Simulation summary

monoclinic NaCdInS3 in Cm by HSE06 -> average distance from Na to its 4 nearest neighbors 2.732 angstrom
monoclinic NaInAs in C2/m by HSE06 -> average distance from Na to its 4 nearest neighbors 3.078 angstrom